PtNi₃Sc₂ (R3̄m)
functional: WC
density of states within about 0.2 eV of the Fermi energy: 0.759 states/eV per atom